Simulation summary

According to binary-encounter-Bethe (BEB) theory on G0W0 levels//ωB97X-D3(BJ), gaseous Hmmp (name: 1-methoxy-2-methyl-2-propanol) (remark: not checked against measurements) has a σ_ion (total, electron impact, 100 eV) of 17.6 Å², a σ_ion (total, electron impact, 200 eV) of 14.3 Å², a σ_ion (total, electron impact, 500 eV) of 8.51 Å² and a σ_ion (total, electron impact, 1000 eV) of 5.19 Å².

At the binary-encounter-Bethe (BEB) theory on G0W0 levels//ωB97X-D3(BJ) level, gaseous ZrH3(SH) (name: trihydrido(sulfanyl)zirconium) (remark: not checked against measurements) shows a σ_ion (total, electron impact, 100 eV) of 9.97 Å², a σ_ion (total, electron impact, 200 eV) of 7.49 Å², a σ_ion (total, electron impact, 500 eV) of 4.23 Å² and a σ_ion (total, electron impact, 1000 eV) of 2.52 Å².

At the binary-encounter-Bethe (BEB) theory on G0W0 levels//ωB97X-D3(BJ) level, gaseous ZnCl2(NHMe2) (name: dichloro(dimethylamine)zinc) (remark: not checked against measurements) shows a σ_ion (total, electron impact, 100 eV) of 17.3 Å², a σ_ion (total, electron impact, 200 eV) of 14.2 Å², a σ_ion (total, electron impact, 500 eV) of 8.73 Å² and a σ_ion (total, electron impact, 1000 eV) of 5.44 Å².

According to binary-encounter-Bethe (BEB) theory on G0W0 levels//ωB97X-D3(BJ), gaseous AlCl2(NCO) (name: dichloro(isocyanato)aluminium) (remark: not checked against measurements) has a σ_ion (total, electron impact, 100 eV) of 13.0 Å², a σ_ion (total, electron impact, 200 eV) of 10.4 Å², a σ_ion (total, electron impact, 500 eV) of 6.10 Å² and a σ_ion (total, electron impact, 1000 eV) of 3.70 Å².